triclinic C24H34N4O6 (P-1) by r2SCAN+rVV10 → energy above hull 119 meV/atom, cohesive energy 4.72 eV/atom, density 1.42 g/cm³
YbAgGa2 (Pnma) by DFT-r2SCAN → volume 19.2 Å³ per atom
triclinic LiSrHg2F8 (P-1) by DFT-r2SCAN → plasma frequency 0.77 eV, rms Fermi velocity 0.83 ×10⁵ m/s, resistivity times mean free path 74.2 ×10⁻¹⁶ Ω m², lowest plasma frequency 0.38 eV, highest plasma frequency 1.09 eV, resistivity times mean free path along best axis 40.1 ×10⁻¹⁶ Ω m²
orthorhombic LaAuAl (Pnma) by DFT-r2SCAN → field gradient Vzz (La) 9.35 ×10²¹ V/m², field gradient's asymmetry (La) 0.50, quadrupole coupling size (La) 46.6 MHz, highest NQR line (La) 9.72 MHz, field gradient Vzz (Al) 0.79 ×10²¹ V/m², field gradient's asymmetry (Al) 0.57